Simulation summary

- orthorhombic AgCNS: LAK median optical excitation energy 6.899 eV
- monoclinic ScGa3N2As2 [Cm, #8], under an applied pressure of 3 GPa: GGA-PBEsol V/N 16.4 Å3/atom